Simulation summary

We ran r2SCAN meta-GGA on CdZnSeS (R3m) (remark: signs depend on the cell's orientation) and found that its piezoelectric modulus d15 is -4.8 pC/N, its piezoelectric modulus d22 is -0.1 pC/N, its piezoelectric modulus d31 is -0.9 pC/N and its piezoelectric modulus d33 is 1.7 pC/N.